Compound, Space group, System, Functional, Average isomer shift relative to InSb [mm/s]
CaPd2Sb2, P4/nmm, 121Sb Mössbauer spectrum, DFT (r2SCAN), 0.29
LaAu3Sb2, P-1, 121Sb Mössbauer spectrum, DFT (r2SCAN), -0.48
La2Ir3PdSb4, P-4m2, 121Sb Mössbauer spectrum, DFT (r2SCAN), 2.17
Sr2Pd3CuSb4, P-4m2, 121Sb Mössbauer spectrum, DFT (r2SCAN), 0.25
La2Ni3RhSb4, P-4m2, 121Sb Mössbauer spectrum, DFT (r2SCAN), 1.23
La2Pd3CuSb4, P-4m2, 121Sb Mössbauer spectrum, DFT (r2SCAN), 0.70
Tl5SbO5, Cmc21, 121Sb Mössbauer spectrum, DFT (r2SCAN), 7.25
LaAcTh2Sb4, P2/m, 121Sb Mössbauer spectrum, r2SCAN+rVV10, 1.27
Tl2SbCl3F2, P-1, 121Sb Mössbauer spectrum, r2SCAN+rVV10, -7.45
Ba3GaSb3, Pnma, 121Sb Mössbauer spectrum, r2SCAN+rVV10, 0.62
MgSb4Se7, P-3m1, 121Sb Mössbauer spectrum, r2SCAN+rVV10, -7.46
Ca5In4Sb5, P4nc, 121Sb Mössbauer spectrum, r2SCAN+rVV10, 0.37
Zr10WSb5, I422, 121Sb Mössbauer spectrum, DFT (r2SCAN), 2.30
CsK3Ag2Sb2, Pm, 121Sb Mössbauer spectrum, r2SCAN+rVV10, 1.07
Y2NiSb2, P63/mmc, 121Sb Mössbauer spectrum, DFT (r2SCAN), 2.01
NiRu3Sb12, R-3, 121Sb Mössbauer spectrum, r2SCAN+rVV10, -0.61
Zr4Ti2C3Sb3, C2/c, 121Sb Mössbauer spectrum, DFT (r2SCAN), 0.15
TiSb2, Pnma, 121Sb Mössbauer spectrum, DFT (r2SCAN), -0.48
TbPdSb2, P4/nmm, 121Sb Mössbauer spectrum, DFT (r2SCAN), -0.21
SrSb2, Cmm2, 121Sb Mössbauer spectrum, r2SCAN+rVV10, -1.09
Ag11Sb3, Amm2, 121Sb Mössbauer spectrum, DFT (r2SCAN), -1.30
Sb2AsP, Pm, 121Sb Mössbauer spectrum, r2SCAN+rVV10, -3.47
VMoSb4, Cm, 121Sb Mössbauer spectrum, DFT (r2SCAN), -0.16
Co3NiSb12, R-3, 121Sb Mössbauer spectrum, DFT (r2SCAN), -0.89